First-principles data

## Hg4Br3Cl3I2 (Fmm2)
PET-OMAD-S+D3(BJ) (machine-learned potential) results
remark: doubtful: the cell and its end members may not have kept one structure
mixing energy relative to Hg$_2$Br$_3$I and Hg$_2$Cl$_3$I in the Pmm2 structure: 4.937 meV atom⁻¹